At the DFT-PBE level, a (11-20)-oriented surface of rhombohedral Zn5S4Se (R3m) (5.8 Å thick layer) shows an average distance from each atom to its closest neighbor of 2.314 angstrom, a distance between the top and bottom atomic planes of the slab of 4.427 angstrom and a closest atom–atom distance of 2.275 angstrom.
According to DFT-PBEsol, a (100)-oriented surface of tetragonal Cd2ZnTe3 (I-4m2) (4.5 Å thick layer) has an average distance from each atom to its closest neighbor of 2.652 angstrom, a distance between the top and bottom atomic planes of the slab of 2.772 angstrom and a closest atom–atom distance of 2.555 angstrom.
At the DFT-r2SCAN level, the (11-20) surface of Ga2BSbAs2 (P3m1) (3.9 Å film) shows an average distance from each atom to its closest neighbor of 2.232 angstrom, a distance between the top and bottom atomic planes of the slab of 2.536 angstrom and a closest atom–atom distance of 2.014 angstrom.
According to DFT-PBE, the (010) surface of PtNiGeSi (P21/m) (3.6 Å film) has an average distance from each atom to its closest neighbor of 2.296 angstrom, a distance between the top and bottom atomic planes of the slab of 3.199 angstrom and a closest atom–atom distance of 2.215 angstrom.
At the DFT-PBEsol level, the (100) surface of LaSi2TaO8 (I-4m2) (10.3 Å film) shows an average distance from each atom to its closest neighbor of 1.730 angstrom, a distance between the top and bottom atomic planes of the slab of 9.238 angstrom and a closest atom–atom distance of 1.588 angstrom.
According to DFT-PBEsol, a (100)-oriented surface of orthorhombic TiMoSi2 (Pmn21) (7.9 Å thick layer) has an average distance from each atom to its closest neighbor of 2.431 angstrom, a distance between the top and bottom atomic planes of the slab of 5.957 angstrom and a closest atom–atom distance of 2.341 angstrom.
According to DFT-PBEsol, a (010)-oriented surface of orthorhombic Pd4Co2Si3 (Amm2) (5.2 Å thick layer) has an average distance from each atom to its closest neighbor of 2.321 angstrom, a distance between the top and bottom atomic planes of the slab of 4.018 angstrom and a closest atom–atom distance of 2.238 angstrom.
At the DFT-PBEsol level, a (100) slab of MgFeF4 (film thickness ca. 10 Å, Miller indices {110} in the underlying tetragonal lattice, Cl substitution at the outermost F positions) shows an average distance from each atom to its closest neighbor of 2.051 angstrom, a thickness d from the bottommost to the topmost atom of 10.41 angstrom and a nearest-neighbor distance between a substituted site and the rest of the film of 2.327 angstrom.
At the PBE+D3(BJ) level, a 2D form of monoclinic HgPBr (Cm) (3-layer stack) shows an average distance from each atom to its closest neighbor of 2.384 angstrom, a thickness d from the bottommost to the topmost atom of 12.81 angstrom and an average interlayer distance d of 5.144 angstrom.
According to DFT-PBE, a (001) slab of IrCoSi2 (thickness ≈ 9 Å, Ru substituted for the outermost Ir) has an average distance from each atom to its closest neighbor of 2.339 angstrom, a thickness d from the bottommost to the topmost atom of 7.654 angstrom and a nearest-neighbor distance between a substituted site and the rest of the film of 2.354 angstrom.
According to DFT-PBEsol, a (010)-oriented surface of FeB-type YNi (4.1 Å thick layer) has an average distance from each atom to its closest neighbor of 2.458 angstrom, a distance between the top and bottom atomic planes of the slab of 2.090 angstrom and a closest atom–atom distance of 2.291 angstrom.
At the DFT-PBEsol level, a (110)-oriented surface of beta-NiMn (4.1 Å thick layer) shows an average distance from each atom to its closest neighbor of 2.411 angstrom, a distance between the top and bottom atomic planes of the slab of 2.162 angstrom and a closest atom–atom distance of 2.411 angstrom.